Calculated properties

compound & case & theory & result \\
\hline
gaseous [(InF3)2]⁺ & doublet, rearranged, cation of: indium trifluoride dimer & ωB97X-D3(BJ) & lowest Hirshfeld partial charge on any In atom 1.00 e; most positive Hirshfeld charge on a single In atom 1.08 e; lowest Hirshfeld partial charge on any F atom -0.24 e; most positive Hirshfeld charge on a single F atom -0.07 e; minimum stockholder (Hirshfeld) spin population at an individual In atom -0.01; highest In Hirshfeld spin population 0.00 \\
gaseous [(InF3)2]⁻ & doublet, rearranged, anion of: indium trifluoride dimer & ωB97X-D3(BJ) & lowest Hirshfeld partial charge on any In atom 0.51 e; most positive Hirshfeld charge on a single In atom 0.72 e; lowest Hirshfeld partial charge on any F atom -0.42 e; most positive Hirshfeld charge on a single F atom -0.32 e; minimum stockholder (Hirshfeld) spin population at an individual In atom 0.02; highest In Hirshfeld spin population 0.73 \\
gaseous [(InI3)2]⁻ & doublet, anion of: indium triiodide dimer & ωB97X-D3(BJ) & lowest Hirshfeld partial charge on any In atom 0.19 e; most positive Hirshfeld charge on a single In atom 0.30 e; lowest Hirshfeld partial charge on any I atom -0.35 e; most positive Hirshfeld charge on a single I atom -0.12 e; minimum stockholder (Hirshfeld) spin population at an individual In atom 0.01; highest In Hirshfeld spin population 0.49 \\